Calculations on an O atom (bonded to 1 In, 1 Ga and 1 Zn; 3.42 Å from the defect) at interstitial H (charge -1; as a hydroxyl; nearest metals Zn at 2.4 Å, Zn at 2.4 Å, Zn at 2.4 Å, Ga at 2.6 Å and In at 2.7 Å) in a-In–Ga–Zn–O with cation ratio In:Ga:Zn = 5:1:6 with LAK on r2SCAN geometries (remark: such values missed their lab check; a learned potential made the glass; it may ionize in a larger cell; metals trap two of the electrons, and in HSE06 such forms are almost never as stable as charge +1; includes a lasting rearrangement of the glass) yield a C_Q (e²qQ/h) of ¹⁷O of 3.70 MHz. Calculations on the Si3≡Si• center with its central Si replaced by N near the interface between SiO₂ and Si(001) (0.8 angstroms inside the silicon from interface 2) with TASK (remark: one site in one model; shallow levels aren't counted) yield an energetically favored charge state with E_F at the VBM of silicon of 0.00 e and a defect charge state with the Fermi level at the Si conduction band edge of -1 e. With HSE06 on r2SCAN geometries, we obtain for an O atom (bonded to 1 Ga and 3 Zn at 1.87 to 2.12 Å) in a-GaZnO (Ga:Zn = 1:5) (non-defective cell, melt-quench realization 4) (remark: such values missed their lab check; a learned potential made the glass) a C_Q (e²qQ/h) of ¹⁷O of -3.18 MHz. Calculations on an additional N atom in a-W₃₆Si₁₄N₅₀ (average over structural realizations, tunnelling omitted) with PBEsol + harmonic transition-state theory on rescaled r2SCAN geometries and vibrations (remark: not checked against measurements; an unconverged hop may be higher; one hop may have a higher saddle; leaves out a cell with no converged saddle; exchange with the host's own atoms wasn't searched, and may be easier; for H in metallic glasses such barriers are mostly above the measured ones; a learned potential made the glass; may be off by several orders of magnitude) yield a log₁₀[D(25 °C)/(m²/s)] of -64.1, a log₁₀[D(100 °C)/(m²/s)] of -52.6 and a log₁₀[D(400 °C)/(m²/s)] of -32.1. Calculations on a C atom (bonded to H, 2 C and Ru; one of 7 alike) of intact adsorbed Ru(EtCp)2 on OH-terminated m-ZrO₂(-111) (4.5 bridging OH nm⁻²) (adsorbed at a surface density of 0.75 × 10¹⁴ per cm²) with r2SCAN ΔSCF on r2SCAN+rVV10 geometries (remark: its lab check passed, but had no case like this) yield a C 1s BE (vs. E_vac of the adsorbate-free surface, one-point calibration to experiment) of 289.35 eV. Calculations on a C atom (bonded to 2 H, C and S) of intact adsorbed EtSH on amorphous HfO₂ bearing 6.7 fluorine atoms per square nanometer (adsorbed at a surface density of 0.84 × 10¹⁴ per cm²) with r2SCAN+rVV10 (remark: one small patch, and a learned potential made the glass; the surface is metastable, as it has a lower form) yield a C–H bond length of 1.09 Å, a carbon–carbon bond length of 1.52 Å, a C–S bond length of 1.84 Å and a z − z(top heavy atom of the adsorbate-free surface) of 0.8 Å. Calculations on the aqueous reaction between H₃PO₄ and SiF₃-CH₂SiH₃ (a cluster analogue of SiC or SiCO) that breaks the Si–C linkage (3 extra explicit H2O, [etchant] = 1 M, associative alternative to the lowest pathway found) with ωB97M-V/C-PCM//B3LYP-D4 (remark: this method missed its lab check) yield a Gibbs free energy of activation ΔG‡ at 25 °C for the greatest climb from the reactants or any previously reached minimum of 166.1 kJ/mol. With HSE06-D3(BJ)//r2SCAN+rVV10 with a CCSD(T) cluster correction, we obtain for the reaction O-Al(iBu)2* + H2O → O-Al(iBu)(OH)* + isobutane (co-reactant's ligand exchange; following O-H* + Al(iBu)3 → O-Al(iBu)2* + isobutane; the grafted Al is bonded to one O and one OH of the surface) on α-cristobalite SiO₂(101) slab with 4.9 single Si–OH groups per square nanometer of surface (A_cell = 1.63 nm²) (remark: not checked against measurements; includes a rearrangement of the surface) a ΔE_ads of the pre-reaction complex (negative when bound) of -0.88 eV. With harmonic transition-state theory on RPBE//rev-vdW-DF2, we obtain for the reaction Ru(PhEt)* + O* → Ru* + cyclo[C(CH2CH3)CH(O)CHCHCHCH]* on Ru(10-11) (PhEt: ethylbenzene) (remark: the saddle is only one stage's, and another may be higher; DFT didn't follow the whole path) a log10(k_f/s⁻¹) at 200 °C, per site at unit coverages of -17.8, a log10(k_f/s⁻¹) at 300 °C, per site at unit coverages of -12.6, a log10(k_f/s⁻¹) at 400 °C, per site at unit coverages of -8.9 and a 300 °C reverse rate constant per site at unit coverages, log10(k/s⁻¹) of 1.3. With r2SCAN+rVV10, we obtain for the reaction Pt(MeCp)Me3 → C9H15Pt* + H* (dissociative adsorption) on bare Pt(111) surface (in-plane supercell area 1.07 nm²) (remark: its electronic state is in doubt) a net Bader charge of the reacting C atom at the saddle point of -0.09 e and a net Bader charge of the reacting H atom at the saddle point of 0.09 e. With HSE06 on r2SCAN geometries, we obtain for an O atom (bonded to 1 In and 3 Zn; 2.78 Å from the defect) at an O vacancy (charge 0; the missing O was bonded to 1 Ga and 2 Zn; nearest metals Zn at 1.6 Å, Ga at 1.6 Å, Zn at 2.1 Å, Zn at 3.3 Å and Ga at 3.3 Å) in amorphous In-Ga-Zn oxide (In:Ga:Zn = 1:1:2) (remark: such values missed their lab check; a learned potential made the glass; includes a lasting rearrangement of the glass) a C_Q (e²qQ/h) of ¹⁷O of -3.64 MHz. Calculations on Ga on Al's site next to interstitial H in theta-Al2O3 (C2/m) (charge 0, spin 1/2, on the Al site with 4 O at a mean 1.77 Å, about C1 symmetry, nucleus: O with 1 Ga at 1.89 Å and 3 Al at 1.93 to 1.98 Å, 2.28 Å from the atom with the most spin) with r2SCAN on HSE06 geometries (remark: this charge is never the stable one) yield a ¹⁷O quadrupole coupling constant of -2.23 MHz and an atomic spin population (Voronoi partitioning) of 0.037 electrons. Calculations on the reaction Mo((CH3)3CN)2Cl2* → Mo((CH3)3CN)Cl2* + (CH3)3CN* on Mo(110) precovered with 9.1 CO per nm² (1.75 nm² cell) with harmonic transition-state theory on RPBE//rev-vdW-DF2 (remark: the barrier may be far too high, as the path may not begin at the reactant's lowest pose; the surface itself rearranges; the layer rearranges into a higher form than its reference, and a lower one may exist; any barrier to entering the layer is left out; only an estimate, as no saddle converged; may be too fast, as any rise to the separated fragments isn't counted) yield a log₁₀ of the reaction probability per gas-surface collision at 300 °C, without blocking by the layer of -37.7. With rev-vdW-DF2//r2SCAN+rVV10, we obtain for the etch step (*Si)SiF3 + Br(g) → *Si• + SiBrF3(g) (Br• breaking the last Si-Si back bond; once the site has reacted with 2 F2) on F-terminated Si(110) with one F per top-layer Si atom (1.25 nm² slab cell) (remark: not checked against measurements; without the halogen atom's spin-orbit coupling) a ΔE_ads before reaction (negative if bound) of -0.16 eV, a reaction energy at infinite separation of both reactants and products of -2.77 eV and an E(adsorbed products) − E(separated reactants) of -3.00 eV. With HSE06, we obtain for a P vacancy decorated with F near the Al₂O₃ on In-terminated InP(001) interface (2.0 Å into InP from interface 1 (cation-terminated top (001) face of InP, in contact with Al₂O₃)) (remark: one site in one model; its depth differs with its charge) a total spin moment in charge state 0 of 0.00 μB, a nearest-neighbour distance of the F atom (F–In), q = 0 of 2.212 Å and an IAO-based partial atomic charge on F at total charge 0 of -0.56 e. Calculations on a free-standing 1.06 nm thick (100) film of TiN (Fm-3m) (5 atomic layers, with 5.6 Cl atoms/nm² adsorbed in an ordered layer on the top face) with r2SCAN yield a z(Cl) − z(highest film atom) of 2.25 Å and a d_min(Cl_ads–Ti) of 2.25 Å.